compound & symmetry & system & functional & density of states within about 0.4 eV of the Fermi energy [states/eV per atom] \\
\hline
trigonal C5Mo2Si2Ti & P3m1 & In on the Si site (site 1 of 2), substituted fraction x = 1/8 & HSE06 & 0.340 \\